Computed values

With hybrid DFT (HSE06), we obtain for a neutral As-site vacancy (VAs) in MgCaSrPAs (Cmc2₁, #36) (supercell size: 60 atoms, reference: pure elements) (remark: doubtful: it includes the strain energy of another functional's geometry) a ΔEf of 4.41 eV.
Calculations on a neutral Si vacancy in MgZnSiO4 (Pmc21) (28-atom cell, from the pure elements) with DFT (PBEsol) (remark: doubtful: the cell isn't fully relaxed) yield a ΔEf of 13.53 eV.
With DFT (r2SCAN), we obtain for a neutral Ge-on-S antisite (site 1 of 3) in Ge8S3Te5 (Pm) (32-atom cell, from the pure elements) (remark: doubtful: it includes the strain energy of another functional's geometry) a ΔEf of 1.44 eV.
With DFT (PBEsol), we obtain for neutral antisite Ge on the Ni sublattice (GeNi) in Ni₄Sr₃Ge₄ (I4̄3m, #217) (supercell size: 33 atoms, reference: pure elements) a ΔEf of 0.83 eV.
Calculations on a neutral H-site vacancy (VH) (site 1 of 2) in BaH₄O₂Br₂ (C2/c, #15) (supercell size: 36 atoms, reference: pure elements) with hybrid DFT (HSE06) yield a ΔEf of 2.80 eV.
With hybrid DFT (HSE06), we obtain for a neutral Se-site vacancy (VSe) (site 6 of 6) in ZnCd₅Se₆ (P3m1, #156) (supercell size: 36 atoms, reference: pure elements) (remark: doubtful: it includes the strain energy of another functional's geometry) a ΔEf of 3.19 eV.
With DFT (PBEsol), we obtain for a neutral Ta-site vacancy (v_Ta) (15-fold site) in V₃Ta₄ (P6/mmm, #191) (in the vanadium-rich limit, using a cell of 28 atoms) a ΔEf of 4.61 eV.
Calculations on a neutral Sc-site vacancy (VSc) in Pt₈Sc₂As (P4/mmm, #123) (supercell size: 33 atoms, reference: pure elements) with hybrid DFT (HSE06) (remark: doubtful: it includes the strain energy of another functional's geometry) yield a ΔEf of 6.54 eV.
Calculations on a neutral Ti-site vacancy (VTi) (site 2 of 4) in Zn₂NbTi₉ (P4/mmm, #123) (supercell size: 24 atoms, reference: pure elements) with AM05 (remark: doubtful: it includes the strain energy of another functional's geometry) yield a ΔEf of 2.35 eV.
With OFR2, we obtain for neutral antisite Ti on the Sb sublattice (TiSb) (next to 10 Ti) in PtTi₁₀Sb₅ (I422, #97) (supercell size: 32 atoms, reference: pure elements) (remark: doubtful: it includes the strain energy of another functional's geometry) a ΔEf of 2.12 eV.
With DFT (r2SCAN), we obtain for a neutral Mg-site vacancy (VMg) (site 3 of 3) in Sc₄Mg₅Ca (P4/mmm, #123) (supercell size: 40 atoms, reference: pure elements) a ΔEf of 1.94 eV.
Calculations on a neutral Li interstitial (Liᵢ) in PbLi₂F₆ (R3, #146) (supercell size: 36 atoms, reference: pure elements) with DFT (PBEsol) yield a ΔEf of -3.72 eV.